First-principles data

formula & space group & theory & remark & result \\
\hline
Fe2S3N & Cc & PET-OMat-S (machine-learned potential) & - & shear modulus (Hill average) 118.2 GPa; Young's modulus (Hill average) 284.7 GPa; highest zone-centre vibration of the computed cell 555.2 cm⁻¹; energy relative to the Pm order -33.44 meV/atom; Poisson's ratio (Hill average) 0.204; longitudinal speed of sound in a polycrystal 7.864 km/s \\
Pd8Mn & I4/mmm & MACE-MPA-0 (machine-learned potential) & - & shear modulus (Hill average) 49.99 GPa; Young's modulus (Hill average) 134.1 GPa; elastic constant C11 225.5 GPa; elastic constant C12 73.44 GPa; elastic constant C13 125.0 GPa; elastic constant C33 173.2 GPa \\
C22H12Se4 & P-1 & r²SCAN+D3(BJ) & - & shear modulus (Hill average) 5.20 GPa; Young's modulus (Hill average) 13.80 GPa; Poisson's ratio (Hill average) 0.327 \\
MgTl2Se4 & P-42m & GGA-PBEsol & - & shear modulus (Hill average) 14.00 GPa; Young's modulus (Hill average) 36.15 GPa; elastic constant C11 42.71 GPa; elastic constant C12 27.12 GPa; elastic constant C13 22.50 GPa \\
Fe2Co7 & P-62m & PET-OMat-S (machine-learned potential) & - & shear modulus (Hill average) 57.30 GPa; Young's modulus (Hill average) 149.9 GPa; elastic constant C11 248.5 GPa; elastic constant C12 77.69 GPa; elastic constant C13 57.27 GPa; elastic constant C33 288.2 GPa \\
Mg3Y4Ag & P4/mmm & PET-MAD-S 1.6 (machine-learned potential) & - & shear modulus (Hill average) 23.59 GPa; Young's modulus (Hill average) 60.28 GPa; elastic constant C11 63.98 GPa; elastic constant C12 37.45 GPa; elastic constant C13 37.39 GPa; elastic constant C33 55.49 GPa \\
Mn4FePt3 & Pmmm & SevenNet-l3i5 (machine-learned potential) & doubtful: it relaxed to a cell whose proportions differ from the given one's by over 8% & shear modulus (Hill average) 60.00 GPa; Young's modulus (Hill average) 161.5 GPa; Poisson's ratio (Hill average) 0.346; longitudinal speed of sound in a polycrystal 4.518 km/s; transverse speed of sound in a polycrystal 2.195 km/s; elastic Debye temperature 302.2 K \\
Mg2Sc2Li & I4/mmm & PET-OMat-S (machine-learned potential) & - & shear modulus (Hill average) 22.79 GPa; Young's modulus (Hill average) 57.28 GPa; elastic constant C11 56.79 GPa; elastic constant C12 26.18 GPa; elastic constant C13 34.18 GPa; elastic constant C33 50.16 GPa \\
Co2Pt3Ni2 & Cm & MACE-MPA-0 (machine-learned potential) & - & shear modulus (Hill average) 85.73 GPa; Young's modulus (Hill average) 228.5 GPa; Poisson's ratio (Hill average) 0.333; longitudinal speed of sound in a polycrystal 4.830 km/s; transverse speed of sound in a polycrystal 2.417 km/s; elastic Debye temperature 341.0 K \\
CsRb3Cd4O2Te4 & P1 & SevenNet-l3i5 (machine-learned potential) & - & shear modulus (Hill average) 8.57 GPa; Young's modulus (Hill average) 22.08 GPa; Poisson's ratio (Hill average) 0.288; longitudinal speed of sound in a polycrystal 2.419 km/s; transverse speed of sound in a polycrystal 1.320 km/s; elastic Debye temperature 136.2 K \\
TiTa2Mo & P42/mmc & PET-MAD-S 1.6 (machine-learned potential) & - & shear modulus (Hill average) 49.26 GPa; Young's modulus (Hill average) 132.8 GPa; highest zone-centre vibration of the computed cell 242.8 cm⁻¹; energy relative to the Fm-3m order 8.113 meV/atom; Poisson's ratio (Hill average) 0.347; longitudinal speed of sound in a polycrystal 4.161 km/s \\
Nb5Bi & Cmmm & PET-OMat-S (machine-learned potential) & - & shear modulus (Hill average) 49.83 GPa; Young's modulus (Hill average) 134.9 GPa; Poisson's ratio (Hill average) 0.354; longitudinal speed of sound in a polycrystal 4.773 km/s; transverse speed of sound in a polycrystal 2.271 km/s; elastic Debye temperature 283.6 K \\